Simulation summary

Ga-Zn-O in the amorphous phase (Ga:Zn at. ratio 5:1), Ga atom (bonded to 4 O; 2.90 Å from the defect) at interstitial H (charge +1; as a hydroxyl; nearest metals Ga at 2.3 Å, Ga at 2.4 Å, Ga at 2.7 Å, Ga at 2.9 Å and Ga at 3.1 Å) | HSE06 on r2SCAN geometries (remark: such values missed their lab check; a learned potential made the glass; the sign means little, as η is near 1) | gallium-71 quadrupolar coupling C_Q: -25.2 MHz
amorphous Ga2O3, Ga atom (bonded to 4 O; to 5 O without the defect; 2.38 Å from the defect) at an O vacancy (charge +2; the missing O was bonded to 3 Ga; nearest metals Ga at 1.9 Å, Ga at 2.1 Å, Ga at 2.4 Å, Ga at 3.5 Å and Ga at 3.5 Å) | LAK on r2SCAN geometries (remark: such values missed their lab check; a learned potential made the glass) | gallium-71 quadrupolar coupling C_Q: 33.9 MHz
In-Ga-O in the amorphous phase (In:Ga at. ratio 1:5), Ga atom (bonded to 4 O; 3.34 Å from the defect) at an O vacancy (charge 0; the missing O was bonded to 1 In and 2 Ga; nearest metals Ga at 1.3 Å, Ga at 1.4 Å, In at 2.6 Å, Ga at 3.3 Å and In at 3.7 Å) | LAK on r2SCAN geometries (remark: such values missed their lab check; a learned potential made the glass) | gallium-71 quadrupolar coupling C_Q: -17.2 MHz
In-Ga-O in the amorphous phase (In:Ga at. ratio 1:2), Ga atom (bonded to 4 O; 3.54 Å from the defect) at interstitial H (charge -1; as a hydroxyl; nearest metals Ga at 2.5 Å, Ga at 2.6 Å, In at 2.9 Å, In at 3.1 Å and Ga at 3.3 Å) | HSE06 on r2SCAN geometries (remark: such values missed their lab check; a learned potential made the glass; it may ionize in a larger cell; metals trap two of the electrons, and in HSE06 such forms are almost never as stable as charge +1) | gallium-71 quadrupolar coupling C_Q: 14.8 MHz
amorphous Ga-Zn oxide (Ga:Zn = 2:1), Ga atom (bonded to 4 O; 3.10 Å from the defect) at interstitial H (charge -1; as H on metal; nearest metals Ga at 1.6 Å, Zn at 1.8 Å, Ga at 3.0 Å, Ga at 3.1 Å and Ga at 3.2 Å) | r2SCAN meta-GGA (remark: such values missed their lab check; a learned potential made the glass; usually not the lowest form at this charge; includes a lasting rearrangement of the glass) | gallium-71 quadrupolar coupling C_Q: -22.7 MHz | η_Q: 0.36
Ga-Zn-O in the amorphous phase (Ga:Zn at. ratio 1:1), Ga atom (bonded to 4 O; 3.42 Å from the defect) at an O vacancy holding one H (charge +1; as H on metal; the missing O was bonded to 1 Ga and 3 Zn; nearest metals Zn at 1.7 Å, Zn at 2.0 Å, Ga at 2.1 Å, Zn at 2.9 Å and Ga at 3.4 Å) | HSE06 on r2SCAN geometries (remark: such values missed their lab check; a learned potential made the glass) | gallium-71 quadrupolar coupling C_Q: 13.7 MHz
In-Ga-Zn oxide (amorphous, 1:4:1 metal atomic ratio), Ga atom (bonded to 4 O at 1.82 to 1.89 Å) (the higher in coupling of 2 such), sample 3, generated by quenching, no defect introduced | LAK on r2SCAN geometries (remark: such values missed their lab check; a learned potential made the glass) | gallium-71 quadrupolar coupling C_Q: 21.2 MHz